First-principles data

MgZnSi2P4 [I-4]
functional: HSE06 hybrid DFT
magnetic moment: 0.00 μB per atom